| compound | case | functional | remark | result |
|---|---|---|---|---|
| substrate-free film of 8 cation layers cut parallel to (001) from crystalline GeO$_2$ of the α-PbO$_2$ structure type (Pbcn) | Miller indices referred to a 4.3 × 5.3 × 4.8 Å cell, clean surface | r2SCAN+rVV10 | not checked against measurements | average net cation charge from Bader analysis in cation layer 1 from the surface, mean of both surfaces 2.44 e; average net cation charge from Bader analysis in cation layer 2 from the surface, mean of both surfaces 2.58 e; average net cation charge from Bader analysis in cation layer 3 from the surface, mean of both surfaces 2.59 e; average net cation charge from Bader analysis in cation layer 4 from the surface, mean of both surfaces 2.58 e |
| clean W(110) | MoCl5 adsorbed on a full inhibitor layer of trimethylamine (bound by NMe3 → C3H8N* + ½ H2; 3.4 per nm²), 1.48 nm² periodic slab, gas held at 10 Pa | transition-state theory on rev-vdW-DF2//r2SCAN+rVV10 | not checked against measurements; with estimated vibrations | log10 θ$_{eq}$ of the intact molecule at 400 °C, neglecting reactions 0.0 |